Calculated properties

HSE06 on r2SCAN geometries gives an H atom (neighbours Zn at 1.68 Å (which has 4 O), Ga at 2.11 Å (5 O); nearest O at 2.34 and 2.36 Å) with the most spin in its sphere at interstitial H (charge 0; as H on metal; nearest metals Zn at 1.7 Å, Ga at 2.1 Å, Ga at 2.6 Å, In at 2.9 Å and In at 3.3 Å) in amorphous InGaZnO4 (cooled at 3 K/ps) (remark: a learned potential made the glass; the structure isn't a minimum in HSE06; this form is never the stable one in HSE06) a ¹H isotropic hyperfine coupling constant of 901 MHz, a ¹H hyperfine coupling tensor principal component (smallest in magnitude) of 898 MHz, a principal value of A(¹H) with the second-largest magnitude of 900 MHz and a principal value of A(¹H) with the largest magnitude of 905 MHz. HSE06 on r2SCAN geometries gives an H atom (neighbours Ga at 1.71 Å (which has 3 O), Ga at 1.78 Å (4 O); nearest O at 2.44 and 2.48 Å) at an O vacancy holding one H (charge 0; as H on metal; the missing O was bonded to 3 Ga; nearest metals Ga at 1.6 Å, Ga at 1.8 Å, Ga at 2.0 Å, Ga at 3.5 Å and Ga at 3.5 Å) in amorphous Ga-Zn-O with Ga:Zn = 5:1 (remark: not checked against measurements; a learned potential made the glass; the structure isn't a minimum in HSE06; this form is never the stable one in HSE06) a ¹H isotropic hyperfine coupling constant of 258 MHz, a ¹H hyperfine coupling tensor principal component (smallest in magnitude) of 251 MHz, a principal value of A(¹H) with the second-largest magnitude of 256 MHz and a principal value of A(¹H) with the largest magnitude of 266 MHz.